* TiN(001)/Sc₂O₃(110) (bixbyite type) stack: r2SCAN+rVV10 spacing 1.97 Å
* Ir(111)/TiO₂(100) (rutile structure) stack: r2SCAN+rVV10 spacing 1.84 Å
* Sn(100)/HfO₂(001) (tetragonal zirconia structure) stack: r2SCAN+rVV10 spacing 2.58 Å
* Au(111)/LaOBr(001) (matlockite type) stack: r2SCAN+rVV10 spacing 3.19 Å
* CoAl(110)/ZrO₂(210) (polar orthorhombic hafnia structure) stack: r2SCAN+rVV10 spacing 1.60 Å
* Pd(111)/LaAlO₃(10−10) (rhombohedral perovskite type) stack: r2SCAN+rVV10 spacing 1.69 Å
* Au(111)/SiO₂(001) (α-cristobalite structure) stack: r2SCAN+rVV10 spacing 1.37 Å
* Cu(001)/ZrC(110) (rock salt type) stack: r2SCAN+rVV10 spacing 1.85 Å
* RuAl(110)/Al₂O₃(100) (β-gallia structure) stack: r2SCAN+rVV10 spacing 2.57 Å
* CuAu(101)/SiO₂(001) (α-cristobalite structure) stack: r2SCAN+rVV10 spacing 1.10 Å
* TiAl(101)/AlF₃(10−10) (rhombohedral trifluoride type) stack: r2SCAN+rVV10 spacing 1.77 Å
* TiN(001)/NaTaO₃(120) (orthorhombic perovskite type) stack: r2SCAN+rVV10 spacing 2.06 Å
* Ba(110)/Hf-terminated SrHfO₃(101) (orthorhombic perovskite type) stack: r2SCAN+rVV10 spacing 1.98 Å
* Ru(0001)/SiO₂(0001) (quartz structure) stack: r2SCAN+rVV10 spacing 3.38 Å
* Cu(111)/MgO(001) (rock salt type) stack: r2SCAN+rVV10 spacing 2.55 Å
* In(101)/TiO₂(110) (brookite structure) stack: r2SCAN+rVV10 spacing 2.20 Å
* K(110)/KTaO₃(110) (cubic perovskite type) stack: r2SCAN+rVV10 spacing 1.34 Å
* Pd(111) on ZrO2(110) (polar orthorhombic hafnia structure): r2SCAN+rVV10 spacing 2.06 Å
* Ru(0001)/Si-terminated La₂SiO₅(010) (X1 oxyorthosilicate type) stack: r2SCAN+rVV10 spacing 2.02 Å
* Rh(111) on YF3(111) (β-YF3 structure): r2SCAN+rVV10 spacing 2.00 Å
* Pd(001)/SrF₂(111) (fluorite type) stack: r2SCAN+rVV10 spacing 2.33 Å
* Cu(001)/YF₃(111) (β-YF3 type) stack: r2SCAN+rVV10 spacing 2.00 Å
* Na(110)/YF₃(010) (β-YF3 type) stack: r2SCAN+rVV10 spacing 2.23 Å
* NiAl(110) on YF3(111) (β-YF3 structure): r2SCAN+rVV10 spacing 1.87 Å
* Os(0001)/TiO2-terminated SrTiO₃(001) (cubic perovskite type) stack: r2SCAN+rVV10 spacing 2.12 Å
* Rh(111)/LaAlO₃(10−14) (rhombohedral perovskite type) stack: r2SCAN+rVV10 spacing 1.96 Å
* Ag(001)/HfGeO₄(001) (scheelite type) stack: r2SCAN+rVV10 spacing 2.31 Å
* Re(0001)/Sc₂O₃(110) (bixbyite type) stack: r2SCAN+rVV10 spacing 1.89 Å
* Cr(110)/Y₂Si₂O₇(110) (thortveitite type) stack: r2SCAN+rVV10 spacing 1.89 Å
* Pd(111)/WO₃(001) (monoclinic tungsten trioxide type) stack: r2SCAN+rVV10 spacing 1.65 Å
* Au(001)/SrO-terminated SrTiO₃(001) (cubic perovskite type) stack: r2SCAN+rVV10 spacing 2.61 Å
* Ag(111)/BaSO₄(001) (baryte type) stack: r2SCAN+rVV10 spacing 2.43 Å